{"formula": "WSTe", "sg": "R3m", "case": "-1% biaxial strain in the (0001) plane", "xc": "r2SCAN+rVV10", "strain energy [meV/atom]": 3.092, "half-trace of the in-plane stress tensor (compression negative) [GPa]": -2.273}
{"formula": "AsCuGa₂S₂", "sg": "I4̄m2", "case": "+2% [100] uniaxial strain", "xc": "PBEsol+D3(BJ)", "strain energy [meV/atom]": 2.413, "applied uniaxial stress (σ > 0 for tension) [GPa]": 2.006}
{"formula": "O₃SrZn₂", "sg": "Immm", "case": "under biaxial strain of -4.5% in the (001) plane", "xc": "MS1", "strain energy [meV/atom]": 30.68, "half-trace of the in-plane stress tensor (compression negative) [GPa]": -9.227}
{"formula": "Ag₂Br₆GeSn", "sg": "R3", "case": "-3% [0001] uniaxial strain", "xc": "r2SCAN+SOC", "strain energy [meV/atom]": 0.886, "applied uniaxial stress (σ > 0 for tension) [GPa]": -0.284}
{"formula": "caesium lead bromide", "sg": "I4/mcm", "case": "under biaxial strain of +1.6% in the (110) plane", "xc": "MACE-MPA-0 (machine-learned potential)", "strain energy [meV/atom]": 2.762, "half-trace of the in-plane stress tensor (compression negative) [GPa]": 0.641}
{"formula": "AlPS₃Se", "sg": "P1", "case": "under biaxial strain of +0.8% in the (001) plane", "xc": "DFT (r2SCAN)", "strain energy [meV/atom]": 0.207, "half-trace of the in-plane stress tensor (compression negative) [GPa]": 0.177}
{"formula": "AgB₂CuS₂Se₂", "sg": "C2", "case": "under biaxial strain of -0.8% in the (010) plane", "xc": "DFT (r2SCAN)", "strain energy [meV/atom]": 0.760, "half-trace of the in-plane stress tensor (compression negative) [GPa]": -0.929}
{"formula": "gray tin (elemental tin)", "case": "under biaxial strain of +4.5% in the (001) plane", "xc": "PET-MAD-S 1.6 (machine-learned potential)", "strain energy [meV/atom]": 22.43, "half-trace of the in-plane stress tensor (compression negative) [GPa]": 2.203}
{"formula": "hafnon (hafnium(IV) silicate)", "case": "under biaxial strain of +2% in the (100) plane", "xc": "PET-MAD-S 1.6 (machine-learned potential)", "strain energy [meV/atom]": 14.21, "half-trace of the in-plane stress tensor (compression negative) [GPa]": 10.19}
{"formula": "PbSe₄Sr₃", "sg": "P4/mmm", "case": "under biaxial strain of +0.5% in the (001) plane", "xc": "DFT (r2SCAN)", "strain energy [meV/atom]": 0.565, "half-trace of the in-plane stress tensor (compression negative) [GPa]": 0.582}
{"formula": "SrCuO2", "sg": "Cmcm", "case": "-3% biaxial strain in the (010) plane, other dimensions held", "xc": "DFT (r2SCAN)", "strain energy [meV/atom]": 18.56, "half-trace of the in-plane stress tensor (compression negative) [GPa]": -7.527}
{"formula": "CdCu₂S₂Se₂Sn", "sg": "C2", "case": "under biaxial strain of +0.75% in the (001) plane", "xc": "DFT (r2SCAN)", "strain energy [meV/atom]": 0.681, "half-trace of the in-plane stress tensor (compression negative) [GPa]": 0.635}